Calculated properties

HSE06+D3(BJ) run on SnPt3S8 (space group C2/m), on the lattice of SnPt3Se8 finished: calculated direct band gap = 1.677 eV
DFT (LDA) run on Cu2CdSiSe4 (space group I-42m, no. 121) finished: B0 = 75 GPa